{"compound": "FeCo₂Pt₅Ni₂", "space_group": "P2/m", "method": "PBEsol", "lattice constant a [Å]": 4.517, "lattice constant b [Å]": 2.672, "lattice constant c [Å]": 10.84, "density [g/cm³]": 16.16, "mean distance to the nearest neighbour [Å]": 2.596, "β of the conventional cell [°]": 95.80}
{"compound": "Cu₃In₂Bi", "space_group": "Amm2", "system": "at 2.5 GPa", "method": "r2SCAN", "lattice constant a [Å]": 4.190, "lattice constant b [Å]": 4.196, "lattice constant c [Å]": 12.90, "density [g/cm³]": 9.216, "mean distance to the nearest neighbour [Å]": 2.632, "shortest distance from Bi to its first shell of neighbours [Å]": 2.842}
{"compound": "Zr4NiPd3Bi4", "space_group": "Fmm2", "method": "r2SCAN+rVV10", "lattice constant a [Å]": 6.538, "lattice constant b [Å]": 8.460, "lattice constant c [Å]": 20.57, "density [g/cm³]": 9.218, "mean distance to the nearest neighbour [Å]": 2.710}
{"compound": "TaW₃S₅Te₃", "space_group": "P3m1", "system": "-0.75% biaxial strain in the (0001) plane", "method": "r2SCAN+D3(BJ)", "lattice constant a [Å]": 3.314, "lattice constant c [Å]": 26.02, "density [g/cm³]": 8.562, "mean distance to the nearest neighbour [Å]": 2.501, "shortest distance from Ta to its first shell of neighbours [Å]": 2.461, "longest distance from Ta to its first shell of neighbours [Å]": 2.468}
{"compound": "Hf₄O₄TeS₃", "space_group": "I4mm", "system": "I4mm order with 57% unlike pairs", "method": "HSE06+D3", "lattice constant a [Å]": 4.866, "lattice constant c [Å]": 16.83, "density [g/cm³]": 8.348, "mean distance to the nearest neighbour [Å]": 2.345}
{"compound": "Ge3Si3N8", "space_group": "R3", "method": "PBEsol", "lattice constant a [Å]": 9.377, "lattice constant c [Å]": 5.758, "density [g/cm³]": 4.706, "mean distance to the nearest neighbour [Å]": 1.766, "shortest distance from N to its first shell of neighbours [Å]": 1.735, "longest distance from N to its first shell of neighbours [Å]": 1.859}
{"compound": "FeCuSi", "space_group": "Cmcm", "system": "at 8 GPa", "method": "PBEsol", "lattice constant a [Å]": 3.884, "lattice constant b [Å]": 6.731, "lattice constant c [Å]": 4.906, "density [g/cm³]": 7.637, "mean distance to the nearest neighbour [Å]": 2.312, "shortest distance from Fe to its first shell of neighbours [Å]": 2.453}
{"compound": "In₃Al₂Sb₂As₃", "space_group": "Imm2", "method": "r2SCAN", "lattice constant a [Å]": 4.319, "lattice constant b [Å]": 4.337, "lattice constant c [Å]": 30.55, "density [g/cm³]": 5.030, "mean distance to the nearest neighbour [Å]": 2.624, "shortest distance from As to its first shell of neighbours [Å]": 2.511}
{"compound": "CrFe5Al4", "space_group": "P4/mmm", "system": "+0.75% uniaxial strain along [001]", "method": "PBEsol", "lattice constant a [Å]": 2.804, "lattice constant c [Å]": 14.37, "density [g/cm³]": 6.455, "mean distance to the nearest neighbour [Å]": 2.429, "shortest distance from Al to its first shell of neighbours [Å]": 2.441, "longest distance from Al to its first shell of neighbours [Å]": 2.868}
{"compound": "TbMnSb₂", "space_group": "P4/nmm", "system": "-1.2% biaxial strain in the (001) plane", "method": "PBEsol", "lattice constant a [Å]": 4.196, "lattice constant c [Å]": 10.01, "density [g/cm³]": 8.617, "mean distance to the nearest neighbour [Å]": 2.850, "shortest distance from Mn to its first shell of neighbours [Å]": 2.654, "longest distance from Mn to its first shell of neighbours [Å]": 3.344}
{"compound": "Nb₂Mo₃N₅", "space_group": "P6̄m2", "method": "r2SCAN", "lattice constant a [Å]": 2.906, "lattice constant c [Å]": 14.23, "density [g/cm³]": 8.673, "mean distance to the nearest neighbour [Å]": 2.192}
{"compound": "UCo₂Ni₂Sn", "space_group": "Imm2", "system": "+1.2% biaxial strain in the (100) plane", "method": "PBEsol", "lattice constant a [Å]": 4.736, "lattice constant b [Å]": 5.009, "lattice constant c [Å]": 6.981, "density [g/cm³]": 11.87, "mean distance to the nearest neighbour [Å]": 2.531, "shortest distance from Sn to its first shell of neighbours [Å]": 2.810}
{"compound": "FeCo₃Pt", "space_group": "P2₁/m", "method": "PBEsol", "lattice constant a [Å]": 5.675, "lattice constant b [Å]": 3.597, "lattice constant c [Å]": 5.714, "density [g/cm³]": 12.18, "mean distance to the nearest neighbour [Å]": 2.436, "β of the conventional cell [°]": 90.71}
{"compound": "Co₅Ga₄Al", "space_group": "P4/mmm", "system": "-0.75% uniaxial strain along [110]", "method": "r2SCAN", "lattice constant a [Å]": 2.830, "lattice constant c [Å]": 14.25, "density [g/cm³]": 8.737, "mean distance to the nearest neighbour [Å]": 2.449, "shortest distance from Co to its first shell of neighbours [Å]": 2.445, "longest distance from Co to its first shell of neighbours [Å]": 2.468}
{"compound": "MnB₂GeO₆", "space_group": "R3̄", "system": "spins ferromagnetic", "method": "r2SCAN", "lattice constant a [Å]": 4.629, "lattice constant c [Å]": 14.81, "density [g/cm³]": 4.444, "mean distance to the nearest neighbour [Å]": 1.511}
{"compound": "LaSb (lanthanum antimonide)", "space_group": "P4/mmm", "method": "PBEsol", "lattice constant a [Å]": 3.880, "lattice constant c [Å]": 3.947, "density [g/cm³]": 7.284, "mean distance to the nearest neighbour [Å]": 3.380, "shortest distance from La to another atom [Å]": 3.380}
{"compound": "PtAgCuAl", "space_group": "Pmmm", "system": "+1.6% biaxial strain in the (001) plane", "method": "r2SCAN", "remark": "doubtful", "lattice constant a [Å]": 3.610}
{"compound": "Hf₂Zr₂NbS₁₀", "space_group": "P3m1", "system": "-0.5% biaxial strain in the (0001) plane", "method": "r2SCAN+D3(BJ)", "lattice constant a [Å]": 3.575, "lattice constant c [Å]": 29.30, "density [g/cm³]": 4.881, "mean distance to the nearest neighbour [Å]": 2.529, "shortest distance from Zr to its first shell of neighbours [Å]": 2.542, "longest distance from Zr to its first shell of neighbours [Å]": 2.543}
{"compound": "ScHSSe", "space_group": "Cmc2₁", "method": "HSE06+D3", "lattice constant a [Å]": 3.813, "lattice constant b [Å]": 18.09, "lattice constant c [Å]": 5.073, "density [g/cm³]": 2.979, "mean distance to the nearest neighbour [Å]": 2.004}
{"compound": "Nb₂MoWPt₂Al₁₀", "space_group": "Fmm2", "method": "r2SCAN", "lattice constant a [Å]": 7.413, "lattice constant b [Å]": 7.558, "lattice constant c [Å]": 17.44, "density [g/cm³]": 7.650, "mean distance to the nearest neighbour [Å]": 2.654, "shortest distance from W to its first shell of neighbours [Å]": 2.662}
{"compound": "TiSe3", "space_group": "Cmcm", "system": "-1.2% biaxial strain in the (010) plane", "method": "r2SCAN+D3(BJ)", "lattice constant a [Å]": 5.245, "lattice constant b [Å]": 18.63, "lattice constant c [Å]": 3.506, "density [g/cm³]": 5.520, "mean distance to the nearest neighbour [Å]": 2.452, "shortest distance from Se to its first shell of neighbours [Å]": 2.320}
{"compound": "Mg4CdSnS6", "space_group": "P2/m", "method": "PBEsol", "lattice constant a [Å]": 6.491, "lattice constant b [Å]": 3.755, "lattice constant c [Å]": 9.310, "density [g/cm³]": 3.811, "mean distance to the nearest neighbour [Å]": 2.623, "β of the conventional cell [°]": 90.13}
{"compound": "BaPb₂O₃", "space_group": "C2/c", "system": "at 2 GPa", "method": "r2SCAN", "lattice constant a [Å]": 5.676, "lattice constant b [Å]": 11.06, "lattice constant c [Å]": 7.946, "density [g/cm³]": 7.993, "mean distance to the nearest neighbour [Å]": 2.267, "mean distance from the Pb site to its 3 nearest neighbours [Å]": 2.217}
{"compound": "HMnOI", "space_group": "Pmc2₁", "system": "-2% biaxial strain in the (010) plane", "method": "r2SCAN", "lattice constant a [Å]": 3.691, "lattice constant b [Å]": 6.619, "lattice constant c [Å]": 10.82, "density [g/cm³]": 4.998, "mean distance to the nearest neighbour [Å]": 1.746, "shortest distance from I to its first shell of neighbours [Å]": 2.800}